DFT results

r2SCAN with HSE06 band edges gives F_O in CaGeO₅Si in C2/c, monoclinic (site multiplicity 4, Wyckoff letter e, coordinates 0 0.07 0.25) a unpaired electrons (charge +1) of 0.00, a unpaired electrons (charge 0) of 1 and a unpaired electrons (charge -1) of 0.00.
r2SCAN with HSE06 band edges gives CuPt₂S₄ in P2/m, monoclinic a p type limit above valence band of 0.15 eV and a n type limit below conduction band of -0.35 eV.